1. m-HfO2, As on the Hf site (AsHf), net spin moment: 0 μB for charge -3, 1 μB for charge -4: DFT (r2SCAN) (remark: one charge is never the lowest (negative U); the same atoms are lower as another defect; a lower electronic state was found; it has rearranged away from the named sites; one charge would lose its carrier to a band; the host also self-traps holes; such energies were too low in their lab check) E_em^vert (h⁺ capture, initial q = -4) 2.02 eV